Computed values

We ran DFT-PBE on TaNb2SiB (Pmc2_1, #26) and found that its magnetic moment is 0.0 μB/atom.
When LuCuSe2 (P-42_1m, #113) is calculated with r²SCAN+D4, the magnetic moment is 0.0 μB/atom.
We ran r²SCAN+rVV10 on Cu2TeCl6 (R-3, #148) and found that its magnetic moment is 0.0 μB/atom.
When K4FeTe3O12 (R-3m, #166) is calculated with DFT-r2SCAN, the magnetic moment is 0.0 μB/atom.